V_O near the a-Al2O3/a-InGa3Zn2O8 interface, 4.0 Å into the amorphous InGa3Zn2O8 from interface 1, at a site bonded to 2 Ga + 1 In
functional: TASK
remark: one site in one model; a metastable level in HSE06; the glass itself may hold the carrier; a nearby site is lower; a lower state of another sort isn't counted; not converged with the cell's size; a lower structure may be missing; the same calculation in HSE06 missed its lab check
thermodynamic transition level ε(+2/+1) relative to the valence band maximum of amorphous InGa3Zn2O8: 1.93 eV

hydrogen interstitial close to the amorphous HfO2/amorphous InGa3Zn2O8 interface, 0.9 Å into the amorphous InGa3Zn2O8 from interface 1, bonded to 1 O at charge +1, bonded to 1 O at charge -1
functional: TASK
remark: one site in one model; one charge is only metastable; includes a wider rearrangement of the stack; the H stays a proton, with its electrons on the stack's own atoms; the same calculation in HSE06 missed its lab check
thermodynamic transition level ε(+1/0) relative to the valence band maximum of amorphous InGa3Zn2O8: 4.38 eV